PBEsol gives the (001) surface of Ag2ZnF5 [Cmcm] (10.6 Å film) an electron work function of 6.92 eV.

r2SCAN gives substitutional B on the P site (BP) in Mg2PN3 [No. 36] (1-in-6 replacement) a total magnetization of the cell of 1.999 μ_B and a largest local magnetic moment (spin contribution) of 0.473 μ_B.

rVV10 predicts that a 2D form of HfZrNbS6 [No. 149] (4-layer slab) has an electronic DOS in a window of about ±0.2 eV centered on the Fermi energy of 0.521 states/eV per atom.

optPBE-vdW gives 2H-WTe2 [P63/mmc] a cell volume per atom of 27.0 Å^3/atom.

r2SCAN gives a neutral Ni vacancy (site 3 of 4) in TiNi9Zn2 [P4/mmm] (48-atom cell, from the pure elements) an E_form of 1.57 eV.

BEEF-vdW gives Fr2Ni3Te4 [No. 69] a computed minimum vertical band gap of 0.673 eV.

OFR2 gives substitutional Ga on the Ge site (GaGe) in alpha-cristobalite GeO2 (1-in-8 replacement) a total magnetization of the cell of 1 μ_B and a largest local magnetic moment (spin contribution) of 0.176 μ_B.

PBEsol predicts that substitutional Pb on the Sb site (PbSb) (next to 1 Co, 1 Rh and 2 Sb) in RhCo3Sb12 [No. 148] (1-in-24 replacement) has a computed energy gap between occupied and unoccupied states of 0.000 eV.